Simulation summary

AlN(0001) with 75% of the surface Al atoms bearing NH2 and 25% bearing NH3, (1,3-cyclohexadiene)(p-cymene)ruthenium adsorbed, 1.00 nm² supercell by rev-vdW-DF2//r2SCAN+rVV10 (remark: not checked against measurements; crowded by its periodic images; the polar slab has an unscreened field) => energy of molecular adsorption, with negative values meaning bound -0.78 eV
bare TiN(100) surface, MoCl5 adsorbed on a full inhibitor layer of CF3COOH (bound by CF3COOH → C2O2F3* + ½ H2; 5.6 per nm²), less one molecule per cell,, 1.78 nm² supercell by r2SCAN+rVV10 (remark: not checked against measurements) => energy of molecular adsorption, with negative values meaning bound -0.51 eV